DFT (r2SCAN) predicts that ordered Mg1.5Zn0.5SiO4 (No. 164) (remark: without LO-TO splitting) has a highest phonon wavenumber at q = 0 (without LO–TO splitting) of 986 1/cm.